Ca4In2N (space group I41/amd, No. 141), Se(N) defect, 1 in 4
functional: GGA-PBEsol
substitutional energy: -0.3 eV

Zn3SSe2 (space group P3m1, No. 156), Br(Se) defect (site 1 of 2), 1 in 8
functional: GGA-PBE
substitutional energy: 1.3 eV

ordered TiS0.5Se1.5 (space group P3m1, No. 156), I(Se) defect (site 2 of 3), 1 in 12
functional: PBE+D3(BJ)
substitutional energy: 0.1 eV

zirconium silicon sulfide (ZrSiS) (space group P4/nmm, No. 129), Se(S) defect, 1 in 8
functional: GGA-PBE
substitutional energy: 0.5 eV